Calculated properties

Crystal & Space group & Theory & Remark & Enthalpy of mixing ΔH$_{mix}$ from the C2/m end members SrV$_2$O$_6$ and SrSb$_2$O$_6$ [meV atom⁻¹] \\
\hline
SrVSbO$_6$ & #8 & WC & doubtful: it includes the strain energy of another functional's geometry & 27.95 \\